Calculated properties

## tetragonal intermetallic ZrZn2Ga (P4/mmm, no. 123)
DFT-r2SCAN results
net magnetic moment: 0.0 μB per atom

## β-ZnP2
r2SCAN+rVV10 results
net magnetic moment: 0.0 μB per atom

## orthorhombic intermetallic La6CoIn2 (Amm2, no. 38)
DFT-r2SCAN results
net magnetic moment: 0.0 μB per atom

## monoclinic neodymium cobalt germanide (Nd2CoGe2) (C2/m, no. 12)
DFT-PBEsol results
remark: 4f moments left out
net magnetic moment: 0.0 μB per atom

## orthorhombic holmium gallium sulfide (Ho3GaS6) (Cmc21, no. 36)
DFT-r2SCAN results
remark: 4f moments left out
net magnetic moment: 0.0 μB per atom

## tetragonal lead hafnium titanium oxide (Pb2HfTiO6) (I4mm, no. 107)
DFT-r2SCAN results
net magnetic moment: 0.0 μB per atom

## orthorhombic yttrium zirconium nitride (YZr2N2) (Immm, no. 71)
DFT-r2SCAN results
net magnetic moment: 0.0 μB per atom

## rhombohedral Ga3O3N (R-3m, no. 166)
DFT-HSE06 results
net magnetic moment: 0.0 μB per atom

## orthorhombic barium manganese oxide (Ba6Mn5O16) (Cmce, no. 64)
r2SCAN+U results
net magnetic moment: 0.0 μB per atom

## tetragonal barium bismuth oxide (Ba5Bi3O) (I4/mcm, no. 140)
r2SCAN+rVV10 results
net magnetic moment: 0.0 μB per atom

## tetragonal intermetallic Co4Cd (I4/m, no. 87)
DFT-r2SCAN results
net magnetic moment: 1.5 μB per atom

## orthorhombic intermetallic Sr2Pt2Cu (Immm, no. 71)
DFT-r2SCAN results
net magnetic moment: 0.0 μB per atom